Simulation summary

1. Li₂PdF₆ (P4₂/mnm, #136): HSE06 computed bandgap 4.3 eV
2. Cs4Cu3O4 (I-4): r2SCAN+rVV10 computed bandgap 0.7 eV